amorphous Ni60Al15C25, melt-quenched, begun with parallel moments by GGA-PBEsol (remark: some light atoms bonded to each other; a learned potential made the glass) -> typical Al–Al nearest-neighbor distance 2.84 Å, typical nearest-neighbor distance d_NN from Al sites to C atoms 2.61 Å, typical nearest-neighbor distance d_NN from Al sites to Ni atoms 2.38 Å, typical C–C nearest-neighbor distance 1.43 Å, typical nearest-neighbor distance d_NN from C sites to Ni atoms 1.88 Å, typical Ni–Ni nearest-neighbor distance 2.43 Å
ScAl (Pm-3m), disorder due to antisite defects, chemical long-range order 0.75 (1 ordered, 0 random), spin-polarized from a ferromagnetic start by GGA-PBEsol (remark: relaxed without spin) -> typical Al–Al nearest-neighbor distance 2.83 Å, typical interatomic distance from aluminum to the closest scandium atom 2.86 Å, typical Sc–Sc nearest-neighbor distance 3.06 Å
RuAl (Pm-3m), disorder due to antisite defects, chemical long-range order 0.00 (1 ordered, 0 random), spin-polarized from a ferromagnetic start by GGA-PBEsol (remark: a cell changed shape, which a film might not allow; it may no longer have this structure; relaxed without spin) -> typical Al–Al nearest-neighbor distance 2.63 Å, typical interatomic distance from aluminum to the closest ruthenium atom 2.53 Å, typical Ru–Ru nearest-neighbor distance 2.64 Å